Simulation summary

terbium phosphide (Fm-3m); DFT (r2SCAN); colour CIELAB (L*): 65; colour CIELAB (a*): 2; colour CIELAB (b*): 1; colour CIELAB (C*): 2
Sc3Hf (Imm2); DFT (r2SCAN); field gradient Vzz (Hf): -11.5 ×10²¹ V/m²; field gradient's asymmetry (Hf): 0.72; quadrupole coupling size (Hf): 934 MHz; highest NQR line (Hf): 189 MHz
Zn3Al4Cr2O12 (C2/m); hybrid DFT (HSE06); computed band gap: 5.18 eV
Ti8Sn2C3N3 (P-3m1); DFT (r2SCAN); electrons per atom (filled shells, Ti 3d): 2.7; band centre from the Fermi level (filled shells, Ti 3d): -3.19 eV; electrons per atom (filled shells, Sn 5s): 1.4; band centre from the Fermi level (filled shells, Sn 5s): -8.10 eV; electrons per atom (filled shells, Sn 5p): 2.8; band centre from the Fermi level (filled shells, Sn 5p): -4.06 eV